Calculated properties

Pt2Te in #12 | r²SCAN | spectral width of the hyperbolic regime 0.00 eV | average imaginary part of the interband relative permittivity (800–2500 nm) 51
Zn7Al6 in #166 | r²SCAN | spectral width of the hyperbolic regime 0.00 eV | average imaginary part of the interband relative permittivity (800–2500 nm) 121
LaPd2InGa2 in #164 | r²SCAN | spectral width of the hyperbolic regime 0.00 eV | average imaginary part of the interband relative permittivity (800–2500 nm) 28
CaPd6Sn6 in #71 | r²SCAN | spectral width of the hyperbolic regime 0.00 eV | average imaginary part of the interband relative permittivity (800–2500 nm) 39